Simulation summary

1. ZrSi2C3 (space group P63mc): PET-MAD-S 1.6 (machine-learned potential) E_form -0.11 eV atom⁻¹
2. PbZnSeTe (space group P3m1): PET-OMAD-S (machine-learned potential) E_form -0.31 eV atom⁻¹
3. copper indium aluminum sulfide Cu2InAlS4 (space group P-3m1): DFT (PBE) E_form -0.52 eV atom⁻¹
4. Zr6AlSiC4 (space group P-6m2): AM05 (remark: doubtful: it includes the strain energy of another functional's geometry) E_form -0.83 eV atom⁻¹
5. Ga4SeS3 (space group P-6m2): rev-vdW-DF2 (remark: doubtful: it includes the strain energy of another functional's geometry) E_form -0.73 eV atom⁻¹
6. molybdenum cobalt silicide MoCoSi (space group F-43m): MS2 E_form -0.08 eV atom⁻¹
7. barium tin titanium oxide Ba2SnTiO6 (space group Fm-3m): DFT-LDA (remark: doubtful: it includes the strain energy of another functional's geometry) E_form -3.01 eV atom⁻¹
8. Sn2CN4 (space group Aea2): RPBE (remark: doubtful: it includes the strain energy of another functional's geometry) E_form 0.39 eV atom⁻¹
9. thulium chromium platinum germanide Tm2CrPtGe2 (space group Pmmn): DFT (PBE) E_form -0.74 eV atom⁻¹
10. magnesium metagermanate (space group P4mm): DFT-LDA E_form -2.18 eV atom⁻¹ [measured: MgGeO3 (phase not stated): formation enthalpy = -1208.3 kJ/mol (298 K)]
11. Mn-Fe-Co-Ni compound MnFeCo2Ni4 (space group C2/m): PET-OMat-S (machine-learned potential) E_form -0.05 eV atom⁻¹
12. barium carbonate (space group Pnma): DFT (PBE) E_form -2.25 eV atom⁻¹ [measured: formation enthalpy = -1216 kJ/mol (298 K)]
13. HfNiSi2 (space group Pmm2): DFT (PBE) (remark: doubtful: it includes the strain energy of another functional's geometry) E_form -0.41 eV atom⁻¹
14. cubic potassium hexachlorostannate(IV): DFT (PBE) (remark: doubtful: it includes the strain energy of another functional's geometry) E_form -1.49 eV atom⁻¹ [measured: formation enthalpy = -1518 kJ/mol (single crystal, 298 K)]
15. Pd-Ni-Sn compound PdNiSn2 (space group Pmn21): DFT-LDA (remark: doubtful: it includes the strain energy of another functional's geometry) E_form -0.38 eV atom⁻¹
16. PtNi3GeSi3 (space group Pm): DFT (PBE) E_form -0.48 eV atom⁻¹
17. lanthanum gallium bromide La3GaBr3 (space group Pm-3m): DFT (PBE) E_form -1.48 eV atom⁻¹
18. HfSi3C4 (space group R3m): r2SCAN+rVV10 (remark: doubtful: it includes the strain energy of another functional's geometry) E_form -0.22 eV atom⁻¹
19. Mg3SSeTe (space group P3m1): PET-OMat-S+D3(BJ) (machine-learned potential) E_form -1.14 eV atom⁻¹
20. GeSi4C (space group P3m1): DFT (r2SCAN) E_form 0.35 eV atom⁻¹
21. Ti3C2Ge (space group P63/mmc): LAK (remark: doubtful: it includes the strain energy of another functional's geometry) E_form -0.87 eV atom⁻¹
22. Ti-Ta-W-Al compound Ti2TaWAl8 (space group Imm2): DFT (PBE) (remark: doubtful: it includes the strain energy of another functional's geometry) E_form -0.26 eV atom⁻¹
23. aluminum indium nitride Al4InN5 (space group R-3m): PET-OMat-S (machine-learned potential) E_form -0.87 eV atom⁻¹
24. Sc3GaO6 (space group R32), R32 order with 38% unlike pairs: MACE-MPA-0 (machine-learned potential) E_form -3.23 eV atom⁻¹